Computed values

Crystal & Symmetry & Case & Method & Remark & Result & lab value \\
\hline
BaPbHgO2Br2 & #8 & - & DFT (PBEsol) & doubtful & directional harmonic mean hole mass ⟨1/mh*⟩⁻¹ 2.918 m_0 & - \\
YIr6Ge3Si & #187 & V_Ir[0] (12-fold site), simulation box of 33 atoms & r2SCAN meta-GGA & - & average outward breathing displacement of the defect's nearest neighbours -0.026 Å; maximum displacement of a host atom from its unrelaxed position 0.085 Å & - \\
La2AgAl7 & #99 & V_Ag[0], simulation box of 40 atoms & HSE06 hybrid DFT & - & DOS near EF (about ±0.4 eV) 0.280 states/eV per atom & - \\
stannite-type Cu2ZnSiTe4 & - & - & r²SCAN0 & - & calculated largest eigenvalue gap in the neighborhood of the Fermi level 1.975 eV; calculated ε(lowest unoccupied) − ε(highest occupied) 1.975 eV & band gap = 1.47 eV (tetragonal) \\
BeZnTe2 & #8 & - & PET-OMat-S (machine-learned potential) & - & polycrystalline shear modulus in the Voigt-Reuss-Hill approximation 28.35 GPa; Young's modulus E in the Hill approximation 71.24 GPa; Voigt-Reuss-Hill Poisson ratio ν_VRH 0.257; longitudinal sound speed in the polycrystalline material 4.063 km/s; polycrystalline transverse sound velocity 2.325 km/s; Debye temperature ΘD from the average sound velocity 259.3 K & - \\
ordered Cs0.2Rb0.8I & #166 & Ba_Rb (site 2 of 2), sublattice concentration 1/12 & DFT (PBEsol) & doubtful: the moment doesn't fit the electron count, so bands are partly filled on this k-mesh & cell spin magnetic moment 0.778 μB; highest spin magnetic moment among all atomic sites 0.139 μB & - \\
Mg3Rh2NiIn3 & #189 & - & SevenNet-l3i5 (machine-learned potential) & - & lowest optical phonon frequency at Γ (imaginary shown as negative) 68.86 cm^-1 & - \\
Cs2SnF6 & #164 & - & DFT (PBEsol) & - & formation energy per atom -2.8 eV atom⁻¹ & - \\
hexagonal diamond Si (10-11) & #194 & hydrogen-terminated film, 7.3 Å thick & DFT (PBEsol) & - & electron affinity (EA) 3.8 eV & - \\
HfSeH2 & #166 & two-dimensional crystal, 2 layers thick & r²SCAN+D3(BJ) & - & directional harmonic mean hole mass ⟨1/mh*⟩⁻¹ 0.483 m_0 & - \\
Ti4Si2CN & #164 & - & r2SCAN meta-GGA & - & unit cell dimension a 3.011 Å; c 12.79 Å & - \\
ordered Ge0.125Si0.875 & #1 & V_Si[0] (site 1 of 14), 32-atom cell, Si-rich growth conditions & DFT-LDA & doubtful: it includes the strain energy of another functional's geometry & ΔEf 3.5 eV & - \\